Computed values

compound & symmetry & case & method & result \\
\hline
Mg2LaPd2 & I4/mmm & (100) surface, 8.2 Å film & DFT (PBEsol) & theoretical band gap 0.00 eV \\
Pt3S2Se6Sn & Pm & - & r2SCAN+D3(BJ) & volume 22.3 Å³/atom \\
FeGa & R-3m & substitutional silicon impurity at the gallium site (site 1 of 3), 1 out of 13 & PET-OMat-S (machine-learned potential) & substitution energy -0.82 eV \\
Br6IrK2 & C2/m & - & SevenNet-0 (machine-learned potential) & volume 33.5 Å³/atom \\